First-principles data

PBEsol gives monoclinic NaAgLi2H8N4 (C2, #5) (+3.6% strain applied along the [001] axis) a lattice constant a of 7.900 Å, a lattice constant c of 5.554 Å, a density of 2.226 g/cm³, a mean distance to the nearest neighbour of 1.308 Å, a shortest distance from N to its first shell of neighbours of 1.031 Å and a longest distance from N to its first shell of neighbours of 1.040 Å.
SevenNet-l3i5 (machine-learned potential) gives orthorhombic SnSi3O8 (Immm, #71) a lowest optical phonon at the zone centre (negative if imaginary) of 88.14 cm⁻¹.
PET-MAD-S 1.6 (machine-learned potential) gives tetragonal PbTiO3 (P4mm) (+3% biaxial strain in the (110) plane) an energy relative to the unstrained cell of 12.33 meV/atom and a mean in-plane stress, positive in tension of 4.782 GPa.
PBEsol predicts that monoclinic CoAgCu2 (C2/m, #12) has a density of states within about 0.2 eV of the Fermi level of 0.918 states/eV per atom, a mean Fermi velocity of 2.865 10⁵ m/s, a spin polarisation near the Fermi level of -62.54 % and a largest spin moment on one atom of 1.583 μB.